Computed values

decomposition of SiCl4* to SiCl3* + Cl* over silicon-terminated tetragonal MoSi2(112) with preadsorbed nitrogen (7.3 atoms/nm²), surface cell area 1.24 nm²
functional: harmonic transition-state theory on RPBE//rev-vdW-DF2
remark: the surface itself rearranges; the layer has a lower arrangement that the search missed; may include a further rebuilding of the surface; the reactant is unbound in this method, so this means little
log10 of the forward rate constant in s⁻¹ (200 °C): 1.2
log10 of the forward rate constant in s⁻¹ (300 °C): 3.2
log10 of the forward rate constant in s⁻¹ (400 °C): 4.5

Ir-Al compound IrAl (space group No. 221), Cl bound to the Ir vacancy, Cl neighbouring 8 Al and 1 Ir, vacancy creation included, Cl from HCl precursor giving off H2, Ir removed to its elemental phase
functional: PBEsol on rescaled r2SCAN geometries
remark: not checked against measurements; the real crystal is probably full of vacancies, unlike this ideal one
solution energy (without zero-point energy): 4.82 eV
solution energy (with zero-point energy from r2SCAN): 4.80 eV

zinc monoxide (space group No. 186), (10-10) IDB*, ε_⊥ = −3% (tension positive), energies as enthalpies at the resulting constant normal stress, period 30 Å
functional: HSE06 on r2SCAN geometries
remark: not checked against measurements
theoretical band gap without the fault: 2.558 eV

a parallel bilayer of MoS2 in AbA AbA stacking, sites lettered from the bottom, anions in capitals
functional: DFT-LDA
remark: not checked against measurements
energy relative to AbA BcB stacking: 69.71 meV per unit cell
interlayer spacing between the facing atomic planes: 3.658 Å

alpha-Al2O3 (space group R-3c), F on O's site, charge +1, no free-carrier scattering, averaged over directions
functional: HSE06 (partly with r2SCAN force constants) + T-matrix and Boltzmann transport
remark: the same calculation in r2SCAN missed its lab check on dopants that give free carriers; the defect's scattering is probably a little low
threshold defect concentration (lowering the lattice thermal conductivity at 300 K by 10%): 1.7e+20 cm⁻³

a-SiO2 with an OH site density of 4.1 sites/nm², reaction O-H* + Mo(cht)(CO)3 → O-Mo(CO)3(cht·H)* (Mo(cht)(CO)3 = tricarbonyl(cycloheptatriene)molybdenum) at a full inhibitor layer of (dimethylamino)trimethylsilane (bound by SiMe3(NMe2) + H* → SiC3H9* + C2H7N; 2.8 per nm²), 1.45 nm² supercell
functional: r2SCAN+rVV10
remark: not checked against measurements; from a constrained structure, not a true saddle; one patch of a glass that a learned potential made; the slab has a lower form; the true top may be higher
transition-state energy (relative to the separated reactants): 1.78 eV
activation barrier (from the adsorbed state): 2.40 eV
shift of the transition-state energy by the inhibitor (inhibited less uninhibited surface, each at its best site): 1.73 eV

slab model of the orthorhombic Pca21 HfO2 (001) surface (free-standing, 6 cation layers), polar axis: c, biaxial strain: +3%, adsorbates per 28 Å² cell: 1 OH⁻ (positive face) + 1 H⁺ (negative face)
functional: r2SCAN+rVV10
remark: not checked against measurements
mean bond length of O bound to 2 cations (at the polarization's positive face): 2.05 Å
mean Bader charge of O bound to 2 cations (at the polarization's positive face): -1.31 e
mean bond length of O bound to 3 cations (at the polarization's positive face): 2.16 Å
mean Bader charge of O bound to 3 cations (at the polarization's positive face): -1.27 e
mean bond length of O bound to 4 cations (at the polarization's positive face): 2.24 Å
mean Bader charge of O bound to 4 cations (at the polarization's positive face): -1.36 e

F on O's site in amorphous In-Zn oxide (In:Zn = 1:2), charge +1, as a fluoride ion, with F bonded to Zn at 2.08 Å, In at 2.22 Å, In at 2.46 Å
functional: r2SCAN meta-GGA
remark: a learned potential made the glass
highest harmonic wavenumber of the defect's atoms, with the host held: 348 cm-1
Bader charge of that F: -0.81 e

phosphosilicate glass with one P to eight Si (modelled as Si32P4O74), one NH3 molecule, at one cell's bottleneck, in a ring of 8 Si, 1 P and 9 O atoms, centred 1.62 Å from the nearest atom of the undisturbed glass, closest contact N to Si 1.88 Å, at the transition state
functional: r2SCAN+rVV10
remark: the glass is a bond-switching model; a lower path may be missing
harmonic wavenumber of the guest with the glass held still (highest mode): 3510 cm-1
harmonic wavenumber of the guest with the glass held still (2nd highest mode): 3400 cm-1
harmonic wavenumber of the guest with the glass held still (3rd highest mode): 3280 cm-1
harmonic wavenumber of the guest with the glass held still (4th highest mode): 1660 cm-1
harmonic wavenumber of the guest with the glass held still (5th highest mode): 1600 cm-1
harmonic wavenumber of the guest with the glass held still (6th highest mode): 1410 cm-1

extra In atom in porous organosilicate dielectric (SiCOH) with 2 CH3 : 3 Si, E_F at midgap
functional: r2SCAN meta-GGA
remark: not checked against measurements; the glass is a bond-switching model
most stable charge state: 1 e

bare RuAl(110), surface Ru atom (bonded to 6 Al and 4 Ru, and to Cl and Nb of the adsorbate; 0.2 Å above the adsorbate-free surface's top heavy atom) beside reacted NbCl5 (split into Cl3Nb (on Al and Ru) and 2 × Cl (on Al and Ru)), coverage 1.00 per nm²
functional: r2SCAN ΔSCF on r2SCAN+rVV10 geometries
remark: its lab check passed, but had no case like this; other products may be lower
core-level Ru 3d5/2 binding-energy shift (relative to the substrate's own line): 0.34 eV
initial-state part of the Ru 3d5/2 shift (relative to the substrate's own line): 0.34 eV
final-state (screening) part of the Ru 3d5/2 shift (relative to the substrate's own line): 0.00 eV

added oxygen atom in amorphous Ta2N, strongest binding site per cell, averaged across cells
functional: r2SCAN meta-GGA
remark: a most stable site has a host atom moved to another place, and a lower one may have been missed; a learned potential made the glass
distance from O to the nearest host atom: 2.04 Å
coordination number of O: 3.7

the aqueous cleavage of the Si-N bond of Si(NH2)2(OH)-N(SiH3)2 (a cluster model of silicon nitride) by OH⁻, 3 further explicit waters, etchant at 1 mol/L, associative path
functional: DLPNO-CCSD(T)/CBS//B3LYP-D4 plus ωB97M-V/SMD solvation
remark: this method missed its lab check; ωB97M-V's Si-N barriers are far below those from measured etch rates
Gibbs energy barrier at 25 °C (largest rise from the reactants or any minimum reached first): 64.5 kJ/mol
log10 of the Eyring rate per bond in s⁻¹ (25 °C, 1 mol/L of etchant): 1.5

SnO2 (P42/mnm) with S on 3.12% of the O sites (1.7×10²¹ cm⁻³), periodic array of neutral dopants, at the undoped r2SCAN lattice, site symmetry m, no spin-orbit coupling
functional: r2SCAN meta-GGA
remark: not checked against measurements; another form is close in energy, and other methods may prefer it
number of free carriers per dopant in the host's bands: 0.00

a free-standing (-111) film of 6 cation layers cut from monoclinic (P21/c) HfO2, 2×1 cell, bare, doped with 2 Al for Hf and 1 O vacancy per 87 Å² cell, dopants in the middle layers
functional: one-shot HSE06 on r2SCAN+rVV10 orbitals and geometries
remark: not checked against measurements
solution energy (taking up corundum and giving off monoclinic HfO2): 1.542 eV per Al

isolated TiO2(101) slab of 4 cation layers cleaved from bulk anatase (I41/amd), 1 adsorbed H2O per face in a 2×1 cell (39 Å²)
functional: r2SCAN+rVV10
remark: not checked against measurements; sensitive to the arrangement of H; the k-mesh can miss a band edge
ionisation energy (mean of both faces): 7.13 eV
electron affinity (mean of both faces): 4.46 eV
theoretical band gap (counting any surface states): 2.7 eV

ordered Hf0.5Zr0.5O2 (space group No. 65), N_O defect, site 4g, first coordination shell of 1 Hf and 2 Zr, d_avg = 2.10 Å, growth conditions minimizing the formation energy, μ_N = -1.03 eV and μ_O = -4.13 eV with the elemental references set to zero
functional: r2SCAN with HSE06 band edges
remark: the host itself is unstable; the chemical potentials are unsure; not checked against measurements
formation energy with Fermi level at valence band top (charge +4): -3.11 eV
formation energy with Fermi level at valence band top (charge +3): -1.49 eV
formation energy with Fermi level at valence band top (charge +2): -0.19 eV
formation energy with Fermi level at valence band top (charge +1): 1.37 eV
formation energy with Fermi level at valence band top (charge 0): 2.37 eV
formation energy with Fermi level at valence band top (charge -1): 4.17 eV

MgO (space group Fm-3m), interstitial Ar
functional: DD-RSH-CAM
distance from the Ar atom to its nearest neighbour, Mg (charge 0): 2.16 Å

gas-phase dissociative electron attachment e⁻ + Si(CH2SiMe3)(OMe)3 → Si(OMe)3⁻ + CH2SiMe3
functional: PBE0-D3(BJ)//ωB97X-D3(BJ)
remark: not checked against measurements
thermochemical threshold energy at 0 K: 2.76 eV

O-site F dopant in amorphous InGaZnO (In/Ga/Zn = 5/1/6), where the removed O had bonds to Zn (1.99 and 2.12 Å) and In (2.05 and 2.31 Å)
functional: HISS
remark: a learned potential made the glass; not checked against measurements; one site in one model
reaction energy of filling the O vacancy (negative if favourable) (from ½F2, charge 0 when empty and +1 when filled, Fermi level at the conduction band minimum): -4.50 eV
reaction energy of filling the O vacancy (negative if favourable) (from ½F2, charge +2 when empty and +1 when filled, Fermi level at the conduction band minimum): -5.67 eV

AlH(N(CH3)2)* → AlH* + N(CH3)2* on the W(110) surface
functional: optB88-vdW//rev-vdW-DF2
remark: the same calculation in rev-vdW-DF2 missed its lab check
activation barrier from the adsorbed reactant: 0.68 eV

the gas-phase reaction Co(CF3)(CO)4 → Co(CO)4 + CF3
functional: CCSD(T)//PBE0-D3(BJ)
remark: a large T1 diagnostic
bond dissociation enthalpy at 298 K: 229.2 kJ/mol

isolated system of one neutral yttrium atom and one neutral bismuth atom, lowest state found, E_int/V_nn, with V_nn the nuclear repulsion energy
functional: scalar-relativistic r2SCAN
remark: not checked against measurements
screening function (0.35 Å apart): 0.0818
screening function (0.4 Å apart): 0.0645
screening function (0.45 Å apart): 0.0509
screening function (0.5 Å apart): 0.0405
screening function (0.6 Å apart): 0.0269
screening function (0.7 Å apart): 0.0186

an O vacancy with added S near the interface of amorphous HfO2 on amorphous In2O3, 2.0 Å into the amorphous HfO2 from interface 1
functional: r2SCAN meta-GGA
remark: one site in one model; a metastable level in HSE06; the same calculation in HSE06 missed its lab check
transition level above valence band of amorphous In2O3 (+1/0): 1.09 eV